Calculated properties

compound & space group & system & method & remark & work function [eV] \\
\hline
MnFe3Co & Cm & (010) surface, 3.9 Å film & HSE06 & doubtful & 4.83 \\
AuAg & Pmma & (001) surface, 10.0 Å film & r2SCAN & doubtful & 4.86 \\
cubic TaWCr2(110) surface & #225 & 8.6 Å thick film & rev-vdW-DF2 & - & 4.93 \\
tetragonal TiTe (titanium monotelluride) & #129 & atomically thin sheet, 2 monolayers & HSE06+D3(BJ) & - & 3.81 \\
Rh4Pd & - & (001)-cut slab, approximately 14 Å thick, {110} in cubic notation, with iridium replacing the outermost rhodium & HSE06 & - & 5.18 \\
Mn3Sn & P63/mmc & (10-10) surface, 4.6 Å film & PBEsol & doubtful & 4.45 \\
rhombohedral ordered Hf0.5Ti0.5N(11-20) surface & #166 & 4.6 Å thick film & PBEsol & - & 3.43 \\
InGa3 & - & (100) film, about 8 Å thick ({110} on the underlying tetragonal axes), with Sn for the outermost Ga & PBEsol & - & 4.17 \\
BaGa & P63/mmc & (11-20) surface, 16.8 Å film & BEEF-vdW & - & 2.88 \\
β-uranium sesquinitride(10-11) surface & - & 8.3 Å thick film & PBEsol & - & 2.15 \\
Ag4SnSe5 & - & (001)-cut slab, approx. thickness 8 Å, Ti instead of the outermost Sn & PBEsol & - & 5.69 \\
tetragonal TlCuF3(100) surface & #140 & 5.9 Å thick film & r2SCAN & - & 6.15 \\
Rh (rhodium) & - & (0001)-cut slab, with a thickness of about 13 Å & LDA & - & 5.50 \\
monoclinic La2WMoC3(010) surface & #8 & 8.5 Å thick film & PBEsol & - & 2.97 \\
tetragonal Ti3CuZn2(110) surface & #123 & 7.8 Å thick film & r2SCAN+D3(BJ) & - & 4.01 \\
tetragonal BaScAu(100) surface & #129 & 12.0 Å thick film & r2SCAN+SOC & - & 2.51 \\
ScCo2BSi & I4mm & (100) surface, 3.6 Å film & GAM & - & 3.89 \\
Ti2In3 & P4/m & (100) surface, 10.1 Å film & r2SCAN+SOC & - & 4.13 \\
orthorhombic NbW3Mo2(110) surface & #74 & 6.1 Å thick film & rev-vdW-DF2 & - & 3.99 \\
tetragonal CrTiZrN3(110) surface & #107 & 8.7 Å thick film & HSE06 & - & 2.54 \\
Ba3Ga2Ge2 & Immm & (010) surface, 12.4 Å film & HSE06 & - & 3.19 \\
tetragonal YMnSiN(100) surface & #129 & 7.2 Å thick film & vdW-DF2 & - & 4.13 \\
tetragonal TaMnPt2(100) surface & #139 & 7.7 Å thick film & HSE06 & - & 4.53 \\
Nb2W & - & (001)-cut slab, approx. thickness 10 Å, Mo instead of the outermost Nb & LDA & - & 4.19 \\